Computed values

a-HfO2 with OH coverage of 6.7 nm⁻², F atom (bonded to Xe, and to Hf of the surface) of intact adsorbed XeF2, adsorbed at a surface density of 0.84 × 10¹⁴ per cm² / r2SCAN on r2SCAN+rVV10 geometries (remark: one small patch, and a learned potential made the glass; at best metastable, as a reacted form is lower) / Bader charge of F (ground state): -0.64 e
hydroxylated α-Al2O3(0001) surface with 15.3 bridging OH groups per nm², F atom (bonded to Hf; accepting an H bond from O; one of 3 alike) of intact adsorbed HfF4, adsorbed at a surface density of 0.73 × 10¹⁴ per cm² / r2SCAN on r2SCAN+rVV10 geometries / Bader charge of F (ground state): -0.74 e / Bader charge of F (with the core hole, counting its charge): 0.02 e / adsorbate's gain of Bader electrons with the core hole (which overstates the charge transfer): 0.14 / range of the initial-state F 1s shifts over the like atoms (highest less lowest): 0.11 eV
Si(100)-(2×1) with every dimer capped by one OH and one H, the OH groups aligned on one side of the row, F atom (bonded to Hf; one of 4 alike) of intact adsorbed HfF4, adsorbed at a surface density of 0.85 × 10¹⁴ per cm² / r2SCAN on r2SCAN+rVV10 geometries / Bader charge of F (ground state): -0.69 e / Bader charge of F (with the core hole, counting its charge): 0.06 e / adsorbate's gain of Bader electrons with the core hole (which overstates the charge transfer): 0.12 / range of the initial-state F 1s shifts over the like atoms (highest less lowest): 0.30 eV
bare RuAl (110) substrate, F atom (bonded to C; one of 6 alike) of intact adsorbed hexafluorobutadiene, adsorbed at a surface density of 1.00 × 10¹⁴ per cm² / r2SCAN on r2SCAN+rVV10 geometries (remark: at best metastable, as a reacted form is lower) / Bader charge of F (ground state): -0.67 e / Bader charge of F (with the core hole, counting its charge): 0.03 e / adsorbate's gain of Bader electrons with the core hole (which overstates the charge transfer): 0.64 / range of the initial-state F 1s shifts over the like atoms (highest less lowest): 0.14 eV
hydroxylated m-ZrO2(-111) slab with 4.5 bridge-bonded OH per nm² of surface, F atom (bonded to Zr of the surface; accepting an H bond from O) of reacted HF (split into F (on Zr) and H (on O)), adsorbed at a surface density of 0.75 × 10¹⁴ per cm² / r2SCAN on r2SCAN+rVV10 geometries (remark: other products may be lower) / Bader charge of F (ground state): -0.77 e / Bader charge of F (with the core hole, counting its charge): -0.01 e / adsorbate's gain of Bader electrons with the core hole (which overstates the charge transfer): 0.24
Ru (P63/mmc), interstitial F at the I2 stacking fault on (0001) / r2SCAN / Bader charge of F (on the lowest site in the fault): -0.70 e / distance from F to its nearest atom (on the lowest site in the fault): 1.975 Å / Bader charge of F (far from the fault): -0.70 e / distance from F to its nearest atom (far from the fault): 1.933 Å / relaxation volume (far from the fault): 13.6 Å³
a-SiO2 with OH coverage of 4.1 nm⁻², F atom (in FN; bonded to N; accepting an H bond from O) of reacted NF3 (split into FNO (with O from the slab, with no bond to the surface) and 2 × F (on Si)), adsorbed at a surface density of 0.69 × 10¹⁴ per cm² / r2SCAN on r2SCAN+rVV10 geometries (remark: one small patch, and a learned potential made the glass; the surface is metastable, as it has a lower form; other products may be lower) / Bader charge of F (ground state): -0.47 e
bare (010) surface of NiSi (space group Pnma, b < a and b < c), F atom (bonded to W; F-W 1.83 Å; one of 2 alike) of intact adsorbed WF6, adsorbed at a surface density of 0.89 × 10¹⁴ per cm² / r2SCAN on r2SCAN+rVV10 geometries (remark: the thin slab distorts; the surface is metastable, as it has a lower form; partly dissociated, with a bond stretched by over 18%; at best metastable, as a reacted form is lower) / Bader charge of F (ground state): -0.59 e / Bader charge of F (with the core hole, counting its charge): 0.03 e / adsorbate's gain of Bader electrons with the core hole (which overstates the charge transfer): 0.78 / range of the initial-state F 1s shifts over the like atoms (highest less lowest): 0.12 eV
β-Si3N4(0001) with 6.0 NH2 and 6.0 NH per nm², F atom (in a molecule with no bond to the surface; bonded to H; accepting an H bond from N, donating an H bond to N) of intact adsorbed HF, coverage 0.67 per nm² / r2SCAN on r2SCAN+rVV10 geometries / Bader charge of F (ground state): -0.83 e / Bader charge of F (with the core hole, counting its charge): 0.00 e / adsorbate's gain of Bader electrons with the core hole (which overstates the charge transfer): 0.21
uncovered (111) face of copper, F atom (bonded to 3 Cu of the surface) of reacted FNO (split into F (on Cu) and NO (on Cu)), adsorbed at a surface density of 1.14 × 10¹⁴ per cm² / r2SCAN on r2SCAN+rVV10 geometries (remark: other products may be lower) / Bader charge of F (ground state): -0.71 e / Bader charge of F (with the core hole, counting its charge): -0.07 e / adsorbate's gain of Bader electrons with the core hole (which overstates the charge transfer): 0.38
gaseous zirconium tetrafluoride (ZrF4), F atom (bonded to Zr; one of 4 alike), isolated molecule / r2SCAN on r2SCAN+rVV10 geometries / Bader charge of F (ground state): -0.68 e / Bader charge of F (with the core hole, counting its charge): 0.06 e
Si2N2O (Cmc21, no. 36), F–P defect pair (F(O)–P(Si)), charge 0, atom: F with 1 Si at 1.59 Å, part of the defect / r2SCAN / Bader charge of F (ground state): -0.86 e
bare C54-phase TiSi2(001), F atom (bonded to Ti of the surface; one of 3 alike) of reacted hexafluorobutadiene (split into C4F3 (on Si and Ti) and 3 × F (on Ti)), adsorbed at a surface density of 0.64 × 10¹⁴ per cm² / r2SCAN on r2SCAN+rVV10 geometries (remark: the thin slab distorts; the surface is metastable, as it has a lower form; other products may be lower) / Bader charge of F (ground state): -0.68 e / Bader charge of F (with the core hole, counting its charge): -0.01 e / adsorbate's gain of Bader electrons with the core hole (which overstates the charge transfer): 0.46 / range of the initial-state F 1s shifts over the like atoms (highest less lowest): 0.15 eV
Ti2N (P42/mnm), F trapped at a vacancy of Ti, F next to 5 Ti and 2 N / r2SCAN / Bader charge of F: -0.84 e / Bader volume of F: 10.2 Å³
uncovered (111) face of CoSi2 with a terminal silicon–cobalt–silicon trilayer, F atom (bonded to Si of the surface) of reacted BF3 (split into BF2 (on Co) and F (on Si)), adsorbed at a surface density of 0.91 × 10¹⁴ per cm² / r2SCAN on r2SCAN+rVV10 geometries (remark: other products may be lower) / Bader charge of F (ground state): -0.85 e / Bader charge of F (with the core hole, counting its charge): -0.08 e / adsorbate's gain of Bader electrons with the core hole (which overstates the charge transfer): 0.25
gaseous gallium trifluoride (GaF3), F atom (bonded to Ga; one of 3 alike), isolated molecular species / r2SCAN on r2SCAN+rVV10 geometries / Bader charge of F (ground state): -0.68 e / Bader charge of F (with the core hole, counting its charge): 0.07 e
bare Mo(110), F atom (bonded to 3 Mo of the surface; one of 3 alike) of reacted ClF3 (split into Cl (on Mo) and 3 × F (on Mo)), coverage 0.89 per nm² / r2SCAN on r2SCAN+rVV10 geometries (remark: other products may be lower) / Bader charge of F (ground state): -0.75 e / Bader charge of F (with the core hole, counting its charge): -0.09 e / adsorbate's gain of Bader electrons with the core hole (which overstates the charge transfer): 0.35 / range of the initial-state F 1s shifts over the like atoms (highest less lowest): 0.09 eV
bare AlN (10-10) substrate, F atom (bonded to W, and to Al of the surface; one of 3 alike) of intact adsorbed WF6, adsorbed at a surface density of 1.08 × 10¹⁴ per cm² / r2SCAN on r2SCAN+rVV10 geometries (remark: partly dissociated, with a bond stretched by over 18%; at best metastable, as a reacted form is lower; less sure, as electrons probably drifted into a level that the hole pulls down) / Bader charge of F (with the core hole, counting its charge): -0.06 e / adsorbate's gain of Bader electrons with the core hole (which overstates the charge transfer): 0.19
hydroxylated w-ZnO(0001) with a bridging OH coverage of 5.6 nm⁻², F atom (in C2F3O2; bonded to C; one of 3 alike) of the adsorbed product of the step OH* + CF3COOH → O2CCF3* + H2O, adsorbed at a surface density of 0.92 × 10¹⁴ per cm² / r2SCAN on r2SCAN+rVV10 geometries (remark: the slab has an unscreened polarization field; the product may have lower forms) / Bader charge of F (ground state): -0.67 e / Bader charge of F (with the core hole, counting its charge): 0.07 e / adsorbate's gain of Bader electrons with the core hole (which overstates the charge transfer): 0.12 / range of the initial-state F 1s shifts over the like atoms (highest less lowest): 0.09 eV
a-InGaZnO4 with OH coverage of 6.9 nm⁻², F atom (bonded to In of the surface; F-surface In 2.15 Å) of reacted ClF3 (split into ClF2O (with O from the slab, on In) and F (on In)), adsorbed at a surface density of 0.86 × 10¹⁴ per cm² / r2SCAN on r2SCAN+rVV10 geometries (remark: one small patch, and a learned potential made the glass; the surface is metastable, as it has a lower form; other products may be lower) / Bader charge of F (ground state): -0.67 e / Bader charge of F (with the core hole, counting its charge): -0.01 e / adsorbate's gain of Bader electrons with the core hole (which overstates the charge transfer): 0.25
bare MgO (100) substrate, F atom (bonded to C, and to Mg of the surface; one of 2 alike) of intact adsorbed CF2, adsorbed at a surface density of 0.71 × 10¹⁴ per cm² / r2SCAN on r2SCAN+rVV10 geometries (remark: at best metastable, as a reacted form is lower) / Bader charge of F (ground state): -0.70 e / Bader charge of F (with the core hole, counting its charge): 0.02 e / adsorbate's gain of Bader electrons with the core hole (which overstates the charge transfer): 0.24
Si0.5Ge0.5(100)-(2×1), with one H on each dimer atom, F atom (bonded to Si of the surface) of reacted XeF2 (split into Xe (with no bond to the surface), F (on Si) and F (on Ge)), coverage 0.82 per nm² / r2SCAN on r2SCAN+rVV10 geometries (remark: one random arrangement of the alloy; other products may be lower) / Bader charge of F (ground state): -0.87 e / Bader charge of F (with the core hole, counting its charge): -0.06 e / adsorbate's gain of Bader electrons with the core hole (which overstates the charge transfer): 0.17
uncovered (111) face of rhodium, F atom (bonded to C; one of 2 alike) of intact adsorbed CF2, adsorbed at a surface density of 1.01 × 10¹⁴ per cm² / r2SCAN on r2SCAN+rVV10 geometries / Bader charge of F (ground state): -0.67 e / Bader charge of F (with the core hole, counting its charge): 0.00 e / adsorbate's gain of Bader electrons with the core hole (which overstates the charge transfer): 0.66
HfN (hafnium nitride) (Fm-3m, no. 225), V_Hf–F complex, F with 3 Hf and 4 N neighbors / r2SCAN / Bader charge of F: -0.75 e / Bader volume of F: 9.2 Å³